Relaxed structures from a DFT study of these cases:
- N on Si's site with added H near the interface of pseudomorphic Si0.75Ge0.25 on Si(001)
- N on Si's site near the interface of pseudomorphic Si0.75Ge0.25 on Si(001)

They can include metastable forms and reference structures, such as a clean host or a free molecule. Learned potentials proposed many of the starting structures, and made any amorphous part.

A periodic cell (Ge30HNSi209, charge +2), relaxed in r2SCAN:
241
Lattice="12.174 0 0 0 12.174 0 0 0 32.9198" pbc="T T T"
Si 7.92 0.574 0.686
Si 11.566 1.835 0.701
Si 3.043 3.012 0.709
Si 6.687 4.262 0.689
Ge 10.36 5.446 0.729
Si 1.833 6.665 0.709
Si 5.476 7.9 0.699
Ge 9.127 9.093 0.722
Ge 0.631 10.291 0.7
Si 4.27 11.543 0.713
Ge 0.017 0.012 2.097
Si 3.661 1.195 2.078
Ge 7.319 2.42 2.082
Si 10.988 3.607 2.134
Si 2.406 4.828 2.059
Si 6.112 6.085 2.052
Si 9.75 7.267 2.142
Si 1.235 8.459 2.111
Si 4.857 9.71 2.075
Si 8.486 10.949 2.078
Ge 4.249 5.483 3.42
Si 6.685 10.302 3.432
Si 1.872 0.596 3.476
Si 5.478 1.768 3.452
Si 9.167 3.002 3.486
Si 0.635 4.241 3.492
Si 7.907 6.649 3.464
Si 11.591 7.864 3.481
Si 3.048 9.115 3.466
Ge 10.309 11.544 3.498
Ge 4.865 3.614 4.846
Si 3.606 7.291 4.835
Si 7.304 8.481 4.785
Si 10.993 9.691 4.825
Si 2.478 10.961 4.824
Si 6.112 12.126 4.797
Si 9.738 1.225 4.899
Ge 1.259 2.402 4.928
Ge 8.505 4.806 4.908
Si 0.001 6.046 4.867
Si 7.892 0.582 6.199
Si 1.822 6.656 6.227
Ge 5.488 7.83 6.183
Ge 9.157 9.042 6.182
Ge 0.638 10.36 6.221
Si 4.31 11.57 6.175
Si 11.546 1.811 6.283
Si 3.12 3.015 6.342
Si 6.647 4.156 6.319
Si 10.37 5.433 6.26
Si 0.101 0.047 7.645
Si 10.868 3.608 7.647
Si 2.398 4.847 7.635
Si 6.068 6.018 7.632
Si 9.724 7.23 7.617
Si 1.216 8.488 7.579
Ge 4.902 9.736 7.569
Ge 8.609 10.951 7.585
Si 3.931 1.188 7.652
Si 7.108 2.241 7.652
N 5.588 1.521 8.583
Si 6.748 10.341 8.929
Si 1.987 0.666 8.99
Si 8.982 2.976 8.999
Si 0.556 4.243 8.999
Si 4.23 5.459 8.987
Si 7.892 6.653 8.966
Ge 11.557 7.912 8.997
Ge 3.018 9.15 8.983
Si 10.44 11.589 9.01
H 5.327 2.303 9.223
Ge 6.097 0.078 10.196
Si 9.747 1.221 10.351
Si 1.265 2.462 10.354
Si 8.463 4.85 10.35
Si 0.012 6.074 10.38
Ge 3.644 7.298 10.437
Ge 7.315 8.521 10.372
Si 10.957 9.767 10.399
Si 2.373 10.991 10.367
Si 4.77 3.923 10.622
Si 7.914 0.706 11.706
Ge 11.597 1.813 11.734
Ge 10.306 5.518 11.726
Ge 4.217 11.667 11.686
Si 2.987 3.101 11.816
Si 6.703 4.324 11.805
Si 1.788 6.687 11.794
Si 5.501 7.908 11.787
Si 9.135 9.185 11.764
Si 0.6 10.359 11.761
Si 7.307 2.485 13.13
Si 9.691 7.36 13.131
Si 1.228 8.552 13.123
Ge 4.893 9.786 13.138
Si 8.478 11.017 13.093
Si 3.604 1.277 13.153
Ge 10.949 3.677 13.169
Si 2.41 4.925 13.204
Si 6.087 6.135 13.2
Si -0.001 12.156 13.153
Si 1.819 0.588 14.511
Ge 5.47 1.852 14.528
Si 9.093 3.085 14.533
Si 0.615 4.281 14.547
Si 4.258 5.507 14.542
Si 7.919 6.737 14.544
Ge 11.546 7.964 14.505
Si 3.027 9.149 14.516
Si 6.73 10.391 14.536
Si 10.32 11.589 14.478
Si 6.077 0.002 15.921
Ge 9.71 1.236 15.906
Ge 1.223 2.435 15.918
Si 4.868 3.703 15.927
Si 8.511 4.907 15.906
Ge 12.172 6.107 15.943
Si 3.657 7.342 15.899
Si 7.306 8.561 15.904
Si 10.918 9.803 15.897
Si 2.425 10.964 15.896
Si 7.877 0.61 17.302
Si 11.553 1.835 17.308
Si 3.072 3.068 17.297
Si 6.699 4.289 17.277
Si 10.316 5.483 17.304
Si 1.861 6.729 17.296
Si 5.483 7.941 17.264
Si 9.127 9.152 17.276
Si 0.591 10.375 17.256
Si 4.248 11.57 17.267
Si 12.167 0.009 18.65
Si 3.656 1.227 18.641
Si 7.294 2.456 18.644
Si 6.084 6.114 18.637
Si 9.728 7.327 18.646
Si 1.206 8.553 18.634
Si 4.861 9.755 18.64
Si 10.944 3.665 18.657
Si 2.441 4.891 18.651
Si 8.507 10.965 18.653
Si 1.828 0.618 20.001
Si 5.478 1.834 20.009
Si 9.123 3.047 20.012
Si 0.609 4.275 20.003
Si 4.269 5.493 20.009
Si 7.906 6.713 20.008
Si 11.563 7.924 20
Si 3.037 9.146 20
Si 6.687 10.352 20.011
Si 10.343 11.567 20.007
Si 6.085 0.008 21.37
Si 9.732 1.22 21.37
Si 1.216 2.445 21.363
Si 4.868 3.662 21.369
Si 8.514 4.88 21.366
Si 12.17 6.098 21.365
Si 3.645 7.318 21.364
Si 7.294 8.529 21.375
Si 10.951 9.744 21.37
Si 2.433 10.969 21.368
Si 7.913 0.607 22.733
Si 11.566 1.827 22.724
Si 3.043 3.048 22.727
Si 6.696 4.263 22.73
Si 10.346 5.481 22.725
Si 1.825 6.7 22.727
Si 5.471 7.917 22.733
Si 9.127 9.132 22.731
Si 0.608 10.351 22.727
Si 4.261 11.569 22.73
Si 12.171 0.003 24.089
Si 3.648 1.221 24.089
Si 7.302 2.434 24.091
Si 10.953 3.653 24.086
Si 2.43 4.872 24.088
Si 6.081 6.088 24.09
Si 9.735 7.304 24.09
Si 1.214 8.524 24.089
Si 4.865 9.742 24.092
Si 8.519 10.956 24.095
Si 5.478 1.821 25.45
Si 9.132 3.037 25.45
Si 0.608 4.256 25.449
Si 4.26 5.473 25.45
Si 1.826 0.607 25.45
Si 7.913 6.689 25.45
Si 11.565 7.909 25.45
Si 3.042 9.128 25.451
Si 6.694 10.343 25.453
Si 10.349 11.562 25.453
Si 9.738 1.212 26.815
Si 1.214 2.431 26.812
Si 4.866 3.645 26.809
Si 8.518 4.86 26.811
Si 12.17 6.081 26.811
Si 3.65 7.299 26.808
Si 7.304 8.515 26.811
Si 10.956 9.734 26.812
Si 2.432 10.953 26.811
Si 6.082 12.168 26.813
Si 7.911 0.598 28.173
Si 11.567 1.817 28.176
Si 3.045 3.033 28.171
Si 6.694 4.246 28.171
Si 10.347 5.464 28.171
Si 1.828 6.686 28.169
Si 5.481 7.898 28.168
Si 9.132 9.122 28.173
Si 0.611 10.338 28.172
Si 4.259 11.555 28.175
Si 3.65 1.208 29.536
Si 7.299 2.42 29.536
Si 10.956 3.641 29.539
Si 2.436 4.859 29.529
Si 6.082 6.07 29.53
Si 9.735 7.289 29.528
Si 1.221 8.511 29.53
Si 4.871 9.723 29.526
Si 8.521 10.948 29.535
Si 0.002 12.161 29.534
Si 1.827 0.593 30.898
Si 5.476 1.81 30.902
Si 9.128 3.023 30.895
Si 0.618 4.248 30.894
Si 4.26 5.461 30.896
Si 7.911 6.676 30.888
Si 11.567 7.891 30.881
Si 3.055 9.107 30.892
Si 6.695 10.332 30.89
Si 10.352 11.553 30.894
Si 8.506 4.847 32.248
Si 0.021 6.079 32.249
Si 7.28 8.495 32.241
Si 10.955 9.712 32.231
Si 2.47 10.942 32.242
Si 9.745 1.202 32.263
Si 1.218 2.421 32.259
Si 4.86 3.635 32.263
Si 3.651 7.282 32.264
Si 6.087 12.154 32.259

A periodic cell (Ge30HNSi209, charge +2), relaxed in r2SCAN:
241
Lattice="12.174 0 0 0 12.174 0 0 0 32.9198" pbc="T T T"
Si 7.913 0.625 0.681
Si 11.564 1.867 0.706
Si 3.036 3.05 0.713
Si 6.681 4.301 0.691
Ge 10.35 5.483 0.726
Si 1.828 6.72 0.726
Si 5.465 7.949 0.705
Ge 9.117 9.146 0.722
Ge 0.613 10.335 0.716
Si 4.262 11.586 0.719
Si 6.107 6.131 2.046
Ge 12.167 0.051 2.126
Si 3.652 1.236 2.087
Ge 7.303 2.459 2.089
Si 10.976 3.641 2.125
Si 2.396 4.87 2.058
Si 9.752 7.316 2.127
Si 1.238 8.521 2.139
Si 4.852 9.761 2.09
Si 8.482 11.01 2.075
Ge 4.241 5.533 3.412
Si 7.905 6.713 3.441
Si 6.677 10.399 3.429
Si 1.864 0.631 3.486
Si 5.46 1.819 3.471
Si 9.16 3.029 3.485
Si 0.615 4.285 3.481
Si 11.577 7.917 3.484
Si 3.051 9.198 3.508
Ge 10.268 11.608 3.539
Si 7.34 8.575 4.735
Si 6.092 0.019 4.841
Si 3.603 7.336 4.83
Si 10.988 9.742 4.832
Ge 1.215 2.438 4.901
Ge 4.83 3.668 4.852
Ge 8.529 4.869 4.862
Si 12.166 6.09 4.857
Si 2.505 11.052 4.898
Si 9.662 1.281 4.968
Ge 5.501 7.988 6.109
Si 1.806 6.711 6.221
Ge 9.151 9.109 6.194
Ge 0.637 10.399 6.228
Si 7.785 0.693 6.32
Si 11.526 1.832 6.287
Si 3.055 3.051 6.32
Si 6.677 4.185 6.257
Si 10.368 5.465 6.259
Si 4.325 11.725 6.298
Si 6.345 6.178 7.387
Si 10.831 3.616 7.641
Si 2.288 4.856 7.594
Si 9.744 7.274 7.607
Si 1.207 8.518 7.577
Ge 4.896 9.809 7.601
Ge 8.592 11.013 7.607
Si 0.092 0.068 7.65
Si 3.929 1.413 7.789
Si 6.951 2.408 7.802
H 4.951 6.014 8.147
N 5.373 2.118 8.766
Si 1.974 0.671 9.002
Si 8.961 2.988 9.008
Si 0.502 4.222 9.011
Si 7.948 6.676 8.997
Ge 11.568 7.922 9.006
Ge 3.023 9.113 8.984
Si 6.754 10.354 8.958
Si 10.439 11.6 9.023
Si 3.968 5.283 9.164
Si 4.954 3.35 10.095
Si 9.731 1.213 10.36
Si 1.232 2.429 10.36
Si 8.484 4.836 10.363
Si 0.002 6.065 10.381
Ge 7.31 8.514 10.408
Si 10.958 9.766 10.406
Si 2.382 10.961 10.357
Ge 3.615 7.256 10.461
Ge 6.168 12.02 10.522
Si 3.108 2.978 11.649
Si 6.653 4.151 11.637
Ge 11.579 1.788 11.75
Ge 10.314 5.497 11.743
Si 7.991 0.63 11.813
Si 1.768 6.647 11.819
Si 5.495 7.832 11.791
Si 9.152 9.147 11.781
Si 0.609 10.332 11.764
Ge 4.179 11.554 11.783
Si 7.316 2.445 13.124
Si 2.498 4.809 13.084
Si 6.069 5.973 13.096
Si 9.694 7.317 13.144
Si 1.219 8.514 13.132
Si 3.608 1.232 13.152
Ge 10.958 3.647 13.175
Ge 4.899 9.663 13.195
Si 8.526 10.927 13.169
Si 0.005 12.122 13.156
Si 1.816 0.567 14.515
Ge 5.476 1.816 14.523
Si 9.093 3.067 14.532
Si 0.68 4.225 14.481
Si 4.26 5.451 14.506
Si 7.884 6.652 14.483
Ge 11.543 7.932 14.519
Si 3.003 9.096 14.547
Si 10.355 11.548 14.52
Si 6.729 10.337 14.562
Ge 9.71 1.212 15.905
Ge 1.228 2.408 15.915
Si 4.871 3.667 15.917
Si 8.51 4.875 15.901
Ge 0.041 6.044 15.899
Si 3.663 7.276 15.887
Si 7.302 8.476 15.885
Si 10.934 9.755 15.926
Si 2.426 10.935 15.896
Si 6.078 12.139 15.924
Si 7.875 0.584 17.3
Si 11.552 1.822 17.305
Si 3.074 3.043 17.295
Si 6.696 4.264 17.273
Si 10.337 5.452 17.271
Si 1.864 6.693 17.291
Si 5.477 7.901 17.258
Si 9.116 9.106 17.265
Si 0.6 10.35 17.271
Si 4.244 11.545 17.269
Si 3.658 1.205 18.641
Si 7.294 2.431 18.64
Si 6.086 6.084 18.639
Si 9.746 7.289 18.63
Si 1.221 8.521 18.633
Si 4.863 9.724 18.631
Si 8.506 10.93 18.64
Si 12.168 12.166 18.646
Si 10.946 3.647 18.652
Si 2.447 4.863 18.653
Si 1.824 0.607 20
Si 5.476 1.82 20.008
Si 9.119 3.035 20.007
Si 0.606 4.262 20.001
Si 4.267 5.477 20.012
Si 7.915 6.692 19.996
Si 11.568 7.907 19.994
Si 3.041 9.128 20.001
Si 6.683 10.335 20.004
Si 10.337 11.55 19.998
Si 9.732 1.207 21.362
Si 1.216 2.434 21.362
Si 4.869 3.648 21.37
Si 8.516 4.866 21.364
Si 0 6.086 21.364
Si 3.65 7.305 21.367
Si 7.302 8.514 21.365
Si 10.955 9.731 21.361
Si 2.435 10.956 21.363
Si 6.086 12.167 21.365
Si 7.91 0.604 22.728
Si 11.56 1.825 22.72
Si 3.039 3.046 22.727
Si 6.694 4.26 22.73
Si 10.344 5.479 22.723
Si 1.823 6.698 22.727
Si 5.476 7.912 22.728
Si 9.128 9.129 22.725
Si 0.606 10.348 22.722
Si 4.258 11.567 22.727
Si 12.171 0.002 24.085
Si 3.649 1.22 24.087
Si 7.303 2.433 24.088
Si 10.953 3.653 24.085
Si 2.431 4.872 24.089
Si 6.084 6.088 24.091
Si 9.736 7.304 24.087
Si 1.215 8.525 24.087
Si 4.869 9.741 24.087
Si 8.521 10.956 24.09
Si 1.821 0.616 25.447
Si 5.475 1.83 25.448
Si 9.128 3.047 25.448
Si 0.604 4.266 25.448
Si 4.257 5.482 25.45
Si 11.562 7.919 25.448
Si 3.041 9.137 25.447
Si 6.693 10.351 25.45
Si 7.91 6.699 25.451
Si 10.347 11.572 25.451
Si 6.083 0.005 26.811
Si 9.739 1.226 26.815
Si 1.215 2.443 26.811
Si 4.867 3.657 26.81
Si 8.518 4.872 26.811
Si 12.17 6.094 26.811
Si 3.649 7.311 26.808
Si 7.303 8.527 26.812
Si 10.955 9.746 26.811
Si 2.432 10.965 26.808
Si 7.908 0.619 28.171
Si 11.565 1.84 28.177
Si 3.042 3.054 28.171
Si 6.69 4.267 28.173
Si 10.343 5.486 28.171
Si 1.824 6.707 28.171
Si 5.474 7.92 28.169
Si 9.127 9.142 28.173
Si 0.607 10.358 28.17
Si 4.255 11.576 28.172
Si 0.001 0.01 29.533
Si 3.648 1.23 29.536
Si 7.299 2.442 29.536
Si 10.959 3.669 29.542
Si 2.435 4.883 29.532
Si 6.079 6.095 29.533
Si 9.732 7.313 29.53
Si 1.218 8.535 29.533
Si 4.866 9.747 29.529
Si 8.519 10.971 29.535
Si 1.823 0.623 30.898
Si 5.471 1.841 30.902
Si 9.127 3.056 30.893
Si 0.616 4.282 30.901
Si 4.253 5.494 30.902
Si 7.902 6.709 30.891
Si 11.56 7.922 30.884
Si 3.044 9.143 30.898
Si 6.688 10.365 30.889
Si 10.348 11.585 30.894
Si 8.5 4.879 32.245
Si 7.273 8.534 32.245
Si 10.95 9.747 32.232
Si 6.081 0.013 32.26
Si 9.745 1.238 32.262
Si 1.217 2.451 32.261
Si 4.856 3.668 32.266
Si 0.021 6.118 32.258
Si 3.646 7.32 32.271
Si 2.459 10.979 32.255

A periodic cell (Ge30HNSi209), relaxed in r2SCAN:
241
Lattice="12.174 0 0 0 12.174 0 0 0 32.9198" pbc="T T T"
Si 7.905 0.619 0.7
Si 11.555 1.869 0.714
Si 3.028 3.057 0.724
Si 6.673 4.307 0.702
Ge 10.332 5.495 0.731
Si 1.82 6.723 0.732
Si 5.459 7.952 0.715
Ge 9.111 9.156 0.728
Ge 0.607 10.335 0.721
Si 4.257 11.588 0.729
Ge 12.158 0.048 2.131
Si 3.645 1.24 2.096
Ge 7.299 2.463 2.097
Si 10.952 3.649 2.122
Si 2.393 4.88 2.071
Si 6.098 6.136 2.061
Si 9.742 7.332 2.134
Si 1.228 8.521 2.149
Si 4.846 9.764 2.103
Si 8.463 11.002 2.103
Ge 4.234 5.546 3.437
Si 7.898 6.738 3.45
Si 1.853 0.632 3.491
Si 5.455 1.827 3.476
Si 9.148 3.041 3.502
Si 0.586 4.309 3.467
Si 11.566 7.926 3.498
Si 3.043 9.196 3.514
Si 6.663 10.372 3.471
Ge 10.263 11.605 3.551
Si 6.083 0.024 4.845
Si 7.294 8.545 4.807
Ge 1.16 2.455 4.866
Ge 4.845 3.674 4.866
Ge 8.529 4.902 4.856
Si 12.158 6.101 4.873
Si 3.607 7.358 4.861
Si 10.965 9.742 4.858
Si 2.49 11.047 4.901
Si 9.655 1.28 4.975
Si 1.805 6.714 6.229
Ge 5.475 7.935 6.221
Ge 9.127 9.111 6.229
Ge 0.625 10.396 6.244
Si 7.794 0.663 6.321
Si 11.514 1.838 6.3
Si 2.982 3.087 6.255
Si 6.697 4.286 6.255
Si 10.362 5.478 6.271
Si 4.319 11.699 6.294
Si 2.38 4.901 7.621
Si 6.055 6.087 7.622
Si 9.708 7.267 7.633
Si 1.21 8.522 7.597
Ge 4.931 9.83 7.649
Si 0.077 0.068 7.665
Si 3.804 1.401 7.686
Si 7.049 2.452 7.716
Si 10.856 3.635 7.656
Ge 8.539 10.992 7.663
H 4.944 3.39 7.829
N 5.209 2.574 8.408
Si 1.953 0.673 9.022
Si 8.989 2.989 9.031
Si 0.556 4.254 8.998
Si 4.231 5.461 8.995
Si 7.885 6.663 8.981
Ge 11.554 7.923 9.009
Ge 3.023 9.161 8.998
Si 10.42 11.602 9.032
Si 6.715 10.444 9.099
Si 4.911 3.484 10.152
Ge 6.081 0.258 10.274
Si 9.702 1.194 10.394
Si 1.235 2.453 10.36
Si 8.48 4.851 10.354
Si 0.019 6.073 10.381
Ge 3.66 7.282 10.418
Ge 7.314 8.524 10.383
Si 10.964 9.77 10.415
Si 2.431 10.994 10.399
Ge 11.58 1.779 11.742
Si 3.112 2.974 11.662
Si 6.672 4.143 11.658
Ge 10.324 5.49 11.734
Ge 4.321 11.558 11.732
Si 7.917 0.556 11.777
Si 1.815 6.652 11.783
Si 5.514 7.848 11.795
Si 9.15 9.144 11.781
Si 0.633 10.337 11.759
Si 3.633 1.189 13.117
Si 7.341 2.401 13.101
Si 2.507 4.813 13.077
Si 6.08 5.979 13.089
Si 9.705 7.316 13.133
Si 1.249 8.507 13.116
Ge 10.966 3.64 13.17
Ge 4.897 9.687 13.179
Si 8.537 10.942 13.16
Si 0.015 12.117 13.158
Si 1.842 0.557 14.498
Ge 5.485 1.808 14.503
Si 9.096 3.052 14.521
Si 0.69 4.223 14.473
Si 4.275 5.444 14.502
Si 7.896 6.649 14.48
Ge 11.563 7.925 14.499
Si 3.031 9.085 14.54
Si 10.361 11.531 14.514
Si 6.741 10.326 14.551
Ge 9.724 1.202 15.896
Ge 1.243 2.397 15.899
Si 4.882 3.653 15.905
Si 8.52 4.865 15.89
Ge 0.05 6.041 15.891
Si 3.668 7.267 15.884
Si 7.314 8.476 15.878
Si 10.956 9.747 15.917
Si 2.439 10.924 15.886
Si 6.091 12.132 15.908
Si 7.885 0.577 17.29
Si 11.565 1.814 17.295
Si 3.084 3.035 17.286
Si 6.704 4.255 17.264
Si 10.346 5.444 17.262
Si 1.875 6.679 17.289
Si 5.488 7.891 17.25
Si 9.132 9.097 17.256
Si 0.617 10.34 17.266
Si 4.258 11.538 17.258
Si 3.666 1.195 18.632
Si 7.303 2.424 18.633
Si 10.955 3.638 18.644
Si 2.452 4.851 18.649
Si 6.093 6.076 18.631
Si 9.755 7.282 18.623
Si 1.233 8.512 18.629
Si 4.873 9.716 18.622
Si 8.517 10.923 18.631
Si 0.005 12.158 18.639
Si 1.833 0.6 19.995
Si 5.483 1.813 20.001
Si 9.127 3.029 20
Si 0.612 4.253 19.999
Si 4.274 5.468 20.006
Si 7.922 6.685 19.99
Si 11.576 7.9 19.989
Si 3.052 9.121 19.997
Si 6.693 10.328 19.996
Si 10.346 11.545 19.991
Si 9.738 1.2 21.357
Si 1.219 2.426 21.36
Si 4.874 3.641 21.366
Si 8.523 4.86 21.359
Si 0.005 6.08 21.36
Si 3.657 7.296 21.363
Si 7.308 8.508 21.36
Si 10.96 9.725 21.356
Si 2.441 10.949 21.359
Si 6.092 12.16 21.359
Si 7.914 0.599 22.724
Si 11.564 1.819 22.719
Si 3.043 3.04 22.724
Si 6.698 4.254 22.726
Si 10.349 5.474 22.72
Si 1.828 6.693 22.724
Si 5.481 7.907 22.725
Si 9.133 9.124 22.722
Si 0.61 10.343 22.719
Si 4.263 11.562 22.723
Si 3.652 1.215 24.086
Si 7.306 2.428 24.086
Si 10.956 3.648 24.083
Si 2.434 4.867 24.087
Si 6.087 6.082 24.089
Si 9.739 7.299 24.086
Si 1.217 8.52 24.086
Si 4.871 9.736 24.085
Si 8.524 10.951 24.088
Si -0.001 12.17 24.084
Si 1.823 0.612 25.448
Si 5.476 1.827 25.448
Si 9.129 3.043 25.449
Si 0.605 4.263 25.448
Si 4.258 5.479 25.449
Si 11.563 7.915 25.449
Si 3.042 9.134 25.447
Si 6.694 10.349 25.45
Si 7.912 6.696 25.45
Si 10.347 11.568 25.451
Si 6.082 0.003 26.812
Si 9.738 1.223 26.816
Si 1.214 2.44 26.812
Si 4.867 3.654 26.811
Si 8.517 4.869 26.813
Si 12.169 6.091 26.813
Si 3.648 7.309 26.809
Si 7.302 8.524 26.812
Si 10.954 9.743 26.813
Si 2.432 10.962 26.81
Si 7.906 0.618 28.174
Si 11.563 1.839 28.18
Si 3.04 3.053 28.175
Si 6.688 4.266 28.177
Si 10.34 5.483 28.175
Si 1.822 6.706 28.174
Si 5.471 7.92 28.171
Si 9.125 9.141 28.176
Si 0.606 10.357 28.173
Si 4.253 11.576 28.176
Si -0.001 0.011 29.537
Si 3.646 1.23 29.542
Si 7.295 2.442 29.541
Si 10.953 3.666 29.548
Si 2.43 4.882 29.537
Si 6.072 6.095 29.536
Si 9.727 7.312 29.534
Si 1.214 8.534 29.538
Si 4.863 9.747 29.532
Si 8.515 10.971 29.539
Si 1.819 0.624 30.906
Si 5.467 1.843 30.91
Si 9.12 3.054 30.903
Si 0.609 4.283 30.908
Si 4.248 5.496 30.909
Si 7.894 6.713 30.893
Si 11.555 7.923 30.89
Si 3.041 9.144 30.903
Si 6.683 10.367 30.896
Si 10.344 11.587 30.897
Si 8.488 4.884 32.249
Si 10.945 9.751 32.236
Si 6.076 0.014 32.27
Si 9.736 1.233 32.273
Si 1.211 2.453 32.27
Si 4.85 3.67 32.275
Si 0.012 6.119 32.266
Si 3.639 7.324 32.278
Si 7.267 8.536 32.253
Si 2.455 10.979 32.262
